Computed values

Cd2InSbO6 [R3] by GGA-PBEsol -> calculated widest gap near the Fermi level 0.673 eV, calculated gap between filled and empty levels 0.673 eV
Ta2Pd9Au [P4/mmm], neutral Au-on-Ta antisite, 24-atom cell, from the pure elements by PET-MAD-S 1.6 (machine-learned potential) -> formation energy 1.12 eV
Li10CuAgO8 [C2/m] by TASK -> calculated band gap 1.66 eV
Fr2NbSeBr5 [I4mm], (100) surface plane, 15.1 Å film by GGA-PBEsol -> electron affinity 4.71 eV
Ba4IrS6 [R-3c] by MN12-L -> calculated band gap 0.00 eV
CaYAgS3 [C2/m], selenium incorporated on the sulfur sublattice (next to 4 Ag and 2 Y), 1 in 18 by r²SCAN -> lattice constant a 17.29 Å, lattice constant b 3.885 Å, lattice constant c 8.194 Å, mean distance from the doped site to its 6 nearest neighbours 2.738 Å, change in volume per atom 0.792 %
FeRu3CoNi2 [Amm2] by PET-OMat-S (machine-learned potential) -> bulk modulus 186 GPa
Y3TaPt12 [P4/mmm], neutral Y vacancy (site 1 of 2), 32-atom cell by HISS -> density of states within about 0.4 eV of the Fermi level 0.435 states/eV per atom